Within r2SCAN+D3(BJ), Nb<sub>2</sub>Pt<sub>9</sub>Al in #123 is found to have a density of states within about 0.4 eV of the Fermi energy of 0.684 states/eV per atom. A neutral sulfur vacancy (next to 3 Hg and 1 Zn) in HgZnSSe in #6 (32-atom cell, chemical potentials of the pure elements) was studied in PBEsol, where its E<sub>form</sub> equals 1.35 eV. Within PBEsol, Co<sub>2</sub>CuAl<sub>3</sub>(110) in #123 (film thickness 4.0 Å) is found to have a density of states within about 0.2 eV of the Fermi energy of 0.826 states/eV per atom and a max. atomic spin moment m<sub>s</sub> of 0.688 μB. Within PET-OMat-S (machine-learned potential), Co<sub>4</sub>ZnGa<sub>3</sub> in #166 (remark: without LO-TO splitting) is found to have a highest optical phonon frequency at Γ of 245 cm-1. Within PET-OMAD-S (machine-learned potential), Mg<sub>3</sub>Ag<sub>4</sub>Al in #139 is found to have a C<sub>44</sub> of 54.47 GPa and a ν (Hill average) of 0.332. Within LDA, a neutral O interstitial in Y3Pt12Sn in P4/mmm (32-atom cell) is found to have a density of states within about 0.4 eV of the Fermi energy of 0.562 states/eV per atom. ScFe<sub>4</sub>Si<sub>2</sub>(001) in #136 (film thickness 5.6 Å) was studied in HSE06, where its density of states within about 0.2 eV of the Fermi energy equals 0.365 states/eV per atom, its DOS spin polarization near E<sub>F</sub> equals 8.91 % and its max. atomic spin moment m<sub>s</sub> equals 2.943 μB. Within r2SCAN+D3(BJ), SrCaSCl<sub>2</sub> in #10 is found to have a CBM effective mass of 0.71 m_e.